Compound  Symmetry  Case  Method  Remark  Magnetization M [μ_B/atom]  experiment
Mn2CaSb2  P-3m1  -  GGA-PBEsol  not the ground state  1.20  -
Al2CoRu2Nb  Pmma  -  MS-B86bl  -  0.02  -
Pd12MnHf3  P4/mmm  -  HSE  -  0.30  -
SnIrCoMg  F-43m  +3% biaxial strain parallel to (110), zero out-of-plane strain  HLE17  -  0.31  -
Al2Ir2FeMnSc2  P-4m2  -  HSE  -  0.43  -
LiMnAs  P4/nmm  -  HSE  not the ground state; doubtful: the result may owe much to the strain of another method's geometry  1.36  -
Fe2Ba2OSe2F2  I4/mmm  -  PBEsol+SOC  -  0.89  -
MnCdO3  I4/mcm  in the unit cell of CdTiO3  WC  -  0.60  -
Ba2CoZnO2S2  P3m1  +3.6% biaxial strain in the (0001) plane, other dimensions held  HSE  -  0.38  -
V9O17  P-1  +1.5% biaxial strain in the (001) plane  r2SCAN-L  -  0.42  -
InCo2U  Fm-3m  -  GGA-PBEsol  doubtful  0.17  -
MnAu2  C2/m  -  GGA-PBEsol  -  0.00  MnAu2 (tetragonal, I4/mmm): saturation moment per atom 1.13 μB (in a saturating field, field-induced ferromagnetic state, fields up to 300 kOe, pulsed-field magnetization)
CsRb2MnO4  I-4  on the lattice of CsRb2ReO4  HSE  -  0.25  -
CuCo2Ca2O5  Amm2  -1% equibiaxial strain in (001)  GGA-PBEsol  -  0.33  -
Ruddlesden–Popper V2Sr3O7  -  ε_[100] = +2.4%, uniaxial  GGA-PBEsol  -  0.00  -
Fe5Si7  I4mm  -  r²SCAN  -  0.44  -